Computed values

Y2SbO2 (space group I4/mmm)
functional: PBEsol
cell volume per atom: 19.1 Å³/atom